At the HSE06-D3(BJ)//r²SCAN+rVV10 level, the reaction O-Ru(EtCp)* + H2O + H2O → O-Ru(OH)* + EtCpH + H2O (co-reactant's ligand exchange; following O-H* + Ru(EtCp)(dmpd) → O-Ru(EtCp)* + Hdmpd; the grafted Ru is bonded to one O and one OH of the surface; dmpd = 2,4-dimethylpentadienyl) on low-cristobalite SiO₂(101) with 4.9 single silanol groups per square nanometre (surface supercell of 1.63 nm²) (remark: r2SCAN+rVV10 missed its lab check on barriers; a lower path may exist; a spin crossing wasn't calculated) shows an activation energy from the adsorbed state of 1.59 eV and an ETS relative to separated reactants of 0.01 eV. At the RPBE//r²SCAN+rVV10 level, the reaction CH3* + H* → CH4(g) (recombinative desorption) at two neighbouring atoms of a step's edge (Si-CH3 and Ge-H) on otherwise H-covered Si(001)-2×1 with unrebonded SB steps (4.73 nm² cell) (remark: r2SCAN+rVV10 missed its lab check on barriers; a spin crossing wasn't calculated; a state with two lone dangling bonds may have a lower, spin-polarized form) shows an energy barrier of 2.56 eV. According to rev-vdW-DF2//r²SCAN+rVV10, the ligand transfer F* + Hhfac → hfac* + HF, which hands hfac to a top In atom (originally bonded to 6 F) on InF₃(011̄2) slab (cell area 1.17 nm²) (remark: r2SCAN+rVV10 missed its lab check on barriers) has an activation energy from the adsorbed state of 0.53 eV, a transition state energy with respect to the separated reactants of -0.19 eV and a reverse activation energy from the adsorbed products of 0.28 eV. According to HSE06-D3(BJ)//r²SCAN+rVV10, the reaction SiH3Cl(g) → SiH2Cl* + H* (dissociative adsorption) at two neighbouring top atoms (bare Si and bare Si) on otherwise H-terminated Si(111) (surface supercell of 1.15 nm²) (remark: r2SCAN+rVV10 missed its lab check on barriers) has an activation energy from the adsorbed state of 0.09 eV, an ETS relative to separated reactants of -0.33 eV, an Ea,rev of 2.37 eV and an overall reaction barrier, maximum energy rise from any state to a subsequent state of 0.09 eV. At the r²SCAN+rVV10 level, the reaction FC6H4NH2 → C6H5FN* + H* (by N-H scission, opening one of the surface's Si-N bonds) on amorphous Si₃N₄ film surface with NH₂ and NH site densities of 4.3 and 4.3 nm⁻², respectively (supercell area of 1.16 nm²) (remark: this method missed its lab check on barriers; a lower path may exist; its edge-sharing tetrahedra may be unusually reactive; one patch of a glass that a learned potential made; the adsorbed and transition states count from slightly different forms of the surface; the slab has a lower form) shows an activation barrier from the adsorbed state of 1.56 eV. At the r²SCAN+rVV10 level, the reaction [C6H6N]* + Ru(dmbd)(CO)3 → [C6H6N]Ru(dmbd)(CO)2* + CO (Ru(dmbd)(CO)3 = tricarbonyl(2,3-dimethylbutadiene)ruthenium) at a full inhibitor layer of aniline (bound by aniline → C6H6N* + ½ H2; 4.5 per nm²) on clean TiN(100) surface (supercell area of 1.78 nm²) (remark: not checked against measurements; from a constrained structure, not a true saddle; its electronic state is in doubt) shows an activation barrier from the adsorbed state of 4.79 eV. At the ωB97M-V//r²SCAN+rVV10 level, the reaction Hf(NO3)4 → Hf(NO3)3* + NO3* on amorphous HfO₂ surface bearing 6.7 OH groups per nm² (supercell area of 1.19 nm²) (remark: r2SCAN+rVV10 missed its lab check on barriers; a higher saddle may lie on the way; a lower, reacted state exists; one patch of a glass that a learned potential made) shows an activation barrier from the adsorbed state of 0.19 eV. At the r²SCAN+rVV10 level, the reaction SiMe3Cl → SiC3H9* + Cl* (SiMe3Cl = chlorotrimethylsilane) on amorphous Al₂O₃ surface bearing 7.2 OH groups per nm² (supercell area of 1.11 nm²) (remark: this method missed its lab check on barriers; one patch of a glass that a learned potential made; the slab has a lower form) shows an activation barrier from the adsorbed state of 0.72 eV and an ETS relative to the separated reactants of 0.02 eV.